Calculated properties

With LDA, we obtain for polar orthorhombic (Pca21) Hf0.5Zr0.5O2 with Ba on 6.25% of the cation sites and Ta on 12.5% of the cation sites (stress-free, one quasi-random Hf13Zr13Ta4Ba2O64 cell, single domain, axis 1 the long one and 3 along the polarization as counted from fluorite) (remark: not checked against measurements) a second-order elastic constant C44 of 86 GPa, a second-order elastic constant C55 of 87 GPa and a second-order elastic constant C66 of 114 GPa.

With r2SCAN+rVV10, we obtain for RuCp2 adsorbed on θ-TaN(0001), with a full layer of NH in the places of the next N (coverage 1.12 per nm², intact) (remark: an idealized termination) a shortest nonbonded distance from C of the adsorbed species to H of the substrate surface of 2.50 Å.

With r2SCAN+rVV10, we obtain for one Cu atom on free-standing monolayer 1H-MoS2 with Re in place of one Mo (where it lands) (remark: this method missed its lab check) a distance from the sheet's mid-plane of 2.70 Å.

Calculations on one NH3 molecule in H-free a-SiO_xC_y with 9 at.% C (cell composition Si42C10O64) (at one cell's bottleneck, in a ring of 9 Si, 2 C and 7 O atoms, centred 1.71 Å from the nearest atom of the undisturbed glass, closest contact N to Si 1.90 Å) with r2SCAN+rVV10 (remark: the glass is a bond-switching model; for the intact gas, which may also react with the glass) yield a jump distance of 3.7 Å, a maximum net host-atom displacement Δr_max for the jump of 0.5 Å, a ΔE‡ for that one hop from the shallower to the deeper site (coarser settings) of 0.58 eV and an E_m of that single hop from its lower-energy site (coarser settings) of 1.09 eV.

Calculations on P42/nmc tetragonal Hf0.5Zr0.5O2, Mg on 3.12% of cation sites, compensating O vacancies on 1.56% of O sites (clamped to the polar phase's (001) plane at -1% biaxial strain, in its own lowest orientation, one quasi-random Zr16Hf15MgO63 cell) with r2SCAN+rVV10 yield a theoretical density of 8.158 g cm⁻³ and an effective polar-mode frequency of 194 cm-1.

Calculations on the α-PbO2 phase of TiO2 with 1 In substituting for Ti and 1 Cl for O per 8-formula-unit cell (lowest arrangement found, stress-free, space group P1) with r2SCAN+rVV10 (remark: not checked against measurements; the α-PbO2-type cell's phonons weren't tested) yield an average bond length at the In sites of 2.163 Å, an effective coordination number of In of 5.7, an average bond length at the Ti sites of 1.918 Å and an effective coordination number of Ti of 4.8.

Calculations on gaseous BuPO3H2 (name: butylphosphonic acid) with binary-encounter-Bethe (BEB) theory on Hartree-Fock orbitals with an ωB97M-V threshold (remark: not checked against measurements) yield a total electron-impact ionization cross section at 12 eV of 0.114 Å², a total electron-impact ionization cross section at 15 eV of 1.02 Å², a total electron-impact ionization cross section at 20 eV of 4.25 Å², a total electron-impact ionization cross section at 30 eV of 9.93 Å², a total electron-impact ionization cross section at 50 eV of 15.3 Å² and a total electron-impact ionization cross section at 70 eV of 16.9 Å².

Calculations on selenium substituting for oxygen in InGaZnO4 (P2/m) (Ga and Zn ordered in rows, charge +3, spin 1/2, on the O site with 1 Ga and 3 In at a mean 2.15 Å, about C1 symmetry, nucleus: Ga with 4 O at 1.81 to 1.93 Å and 1 Se at 2.63 Å, 2.63 Å from the atom with the most spin) with PBEsol on HSE06 geometries (remark: this charge is never the stable one; the isotropic part lacks core polarization) yield an A_iso(⁶⁹Ga) of -11.9 MHz and a Ga-69 dipolar hyperfine constant A_dip (A∥ = A_iso + 2A_dip) of 2.72 MHz.

With r2SCAN+rVV10, we obtain for a short-circuited metal-insulator-metal stack (metal: Rh(110), insulator: wurtzite Al0.67Sc0.33N(0001)) (8 cation planes thick, ordered alloy with zigzag chains of the rarer cation, fcc Rh strained to fit the film, abrupt single-domain model, planes counted from the interface that the polarization points away from) (remark: not checked against measurements; the electrode is strained by up to 5.0%) a g(E_F) for cation layer 7 of 0.0083 per eV per cation and a g(E_F) for cation layer 8 of 0.035 per eV per cation.

Calculations on the reaction SiH3CH3(g) → SiH2CH3* + H* (dissociative adsorption) at two neighbouring top atoms (bare Si and bare Si) on otherwise hydrogen-terminated Si(111) surface (1.15 nm² cell) with HSE06-D3(BJ)//r2SCAN+rVV10 (remark: r2SCAN+rVV10 missed its lab check on barriers) yield an activation energy from the adsorbed state of 0.17 eV, a TS energy vs. separated reactants of -0.23 eV, an activation energy of the reverse reaction of 2.45 eV and a ΔE‡_overall, largest rise from any state to a subsequent one of 0.17 eV.

With rev-vdW-DF2//r2SCAN+rVV10, we obtain for the reaction O-H* + Si2H6 → O-SiH2(SiH3)* + H2 on OH-terminated amorphous SiO2 (4.1 OH nm⁻²) (1.45 nm² cell) (remark: r2SCAN+rVV10 missed its lab check on barriers; one patch of a glass that a learned potential made; the slab has a lower form) an activation barrier from the adsorbed state of 1.55 eV and an apparent activation energy relative to the separated reactants of 1.04 eV.

With a collision-limit estimate on r2SCAN-D4//PBE0-D3(BJ), we obtain for the gas-phase reaction ReBr4 → ReBr3 + Br (remark: not checked against measurements; a ground state's spin is unsure) a log₁₀ of the upper-bound high-pressure-limit rate coefficient in s⁻¹ at 200 °C of -13.3, a log₁₀ of the upper-bound high-pressure-limit rate coefficient in s⁻¹ at 300 °C of -8.0 and a log₁₀ of the upper-bound high-pressure-limit rate coefficient in s⁻¹ at 400 °C of -4.3.

Calculations on the isolated neutral K–Tl diatomic system (lowest electronic state found, relative to the separate atoms) with scalar-relativistic Hartree-Fock (remark: not checked against measurements; lacks spin-orbit coupling, which matters here) yield a pair interaction energy at an interatomic distance of 1 Å of 182.9 eV, a pair interaction energy at an interatomic distance of 1.1 Å of 123.7 eV, a pair interaction energy at an interatomic distance of 1.2 Å of 85.37 eV, a pair interaction energy at an interatomic distance of 1.3 Å of 59.74 eV, a pair interaction energy at an interatomic distance of 1.4 Å of 42.27 eV and a pair interaction energy at an interatomic distance of 1.5 Å of 30.21 eV.

With r²SCAN, we obtain for the asymmetric 38.8° grain boundary (-8 -11 10)/(16 -5 -2) (Σ95) in L12 Al3Sc a maximum interstitial hole radius, hole centre to nearest atom centre of 2.40 Å.

With PBEsol on HSE06 geometries, we obtain for nitrogen substituting for arsenic complexed with a vacancy on the gallium sublattice in GaAs (charge -2, spin 1/2, about C1 symmetry, nucleus: As with 3 Ga at 2.43 to 2.47 Å, 3.52 Å from the atom with the most spin) a C_Q(⁷⁵As) of 32.7 MHz and a N↑ − N↓ in the atom's Voronoi cell of 0.172 electrons.

With RPBE + transition-state theory with r2SCAN vibrations, we obtain for Al3Lu (Pm-3m) (stoichiometric crystal) (remark: the same calculation in r2SCAN missed its lab check on diffusion in compounds; a lower path may exist) a local Arrhenius slope at 300 °C, as an activation energy, of the net-transport (not tracer) diffusivity of Al of 1.74 eV, a log10 of the mass-transport (non-tracer) diffusion coefficient of Al in cm²/s at 100 °C of -23.8, a log10 of the mass-transport (non-tracer) diffusion coefficient of Al in cm²/s at 300 °C of -15.6 and a log10 of the mass-transport (non-tracer) diffusion coefficient of Al in cm²/s at 400 °C of -13.3.

With optB86b-vdW, we obtain for a parallel bilayer of WSe2 sliding from AbA BcB to AbA CaC stacking (under a vertical pressure of 0.5 GPa, sites lettered from the bottom, anions in capitals) (remark: not checked against measurements; sensitive to the choice of valence shells) a sliding activation barrier E_a of 19.16 meV per unit cell, an area-normalised energy barrier to interlayer sliding of 2.036 meV/Å^2 and a theoretical shear strength for interlayer slip of 540 MPa.

With PBE0-D3(BJ), we obtain for gaseous SiCl3(acac) (acac: acetylacetonato) a smallest Si-Cl interatomic distance, central atom to ligand of 2.064 Å, a longest silicon-chlorine distance from centre to ligand of 2.116 Å, a smallest Si-O interatomic distance, central atom to ligand of 1.719 Å, a longest silicon-oxygen distance from centre to ligand of 1.869 Å, a central Si atomic charge from intrinsic atomic orbitals of 1.32 e and a Bader charge of the central Si atom of 3.08 e.

Calculations on perovskite SrTiO3 ((001) film at +3% biaxial strain, space group Ima2, pseudocubic axes a ≤ b, single domain at 0 K and fixed strain) with GGA-PBEsol (remark: the same calculation in r2SCAN+rVV10 missed its lab check; the cell is polar, so this may be a frozen ferroelectric's response; omits the quantum motion that keeps real SrTiO3 non-polar) yield a ΔD/(ε_0 ΔE) normal to the film between E = ±1 MV/cm of 68.0, an induced out-of-plane polarisation at a field of 1 MV/cm of 5.93 μC cm⁻² and an energy density ∫E dP on charging to 1 MV/cm along the surface normal of 2.93 J/cm³.

With ωB97M-V/C-PCM//B3LYP-D4, we obtain for the aqueous reaction NH2OH + Ta(O)(OH)2(OTa(O)(OH)2) → Ta(O)(OH)2(ONH2) + Ta(O)(OH)3 (undissociated molecules at 1 mol/L in pure water, no explicit solvent) (remark: checked against only a few measurements) a Gibbs free energy of reaction at 25 °C of -15.5 kJ mol⁻¹.

With RPBE, we obtain for V_Ru-mediated Ni_Ru diffusion in Ru (path: the lowest for long-range travel) an activation energy for migration of 1.92 eV.

Calculations on Cd on C's site in C (Fd-3m) (in its lowest form at each charge) with r²SCAN yield a (0/+1) charge transition level above the VBM of 1.19 eV, a shift per unit pressure of the (+1/0) defect level measured from the valence band edge, E_T − E_V of 2 meV/GPa and a rate of change with pressure of E_C − E_T for the (+1/0) level of 3 meV/GPa.

With HSE06 on r2SCAN geometries (VASP), we obtain for Sb on P's site at the coherent twin boundary on (111) in BP (F-43m) (a rotation twin, charge 0) (remark: not checked against measurements) a segregation energy at the site closest to the fault plane (negative = bound) of -0.120 eV.

Calculations on a C atom (bonded to 3 C and Ru; one of 2 alike) of intact adsorbed Ru(EtCp)2 on clean (0001) face of Al2O3 in the alpha phase (coverage 0.73 per nm²) with r2SCAN ΔSCF on r2SCAN+rVV10 geometries (remark: its lab check passed, but had no case like this) yield a binding energy E_b of the carbon 1s level with respect to the vacuum level of the surface without adsorbates (calibrated to one measured line) of 290.36 eV.